Calculated properties

compound; symmetry; case; theory; N(E) within ~0.2 eV of EF [states/eV per atom]
ScPd2In7; I4/mmm; (100) surface, 6.8 Å film; HSE06 hybrid DFT; 0.498
Ir2 La4 Rh1; C2/m; -; HSE12s; 0.516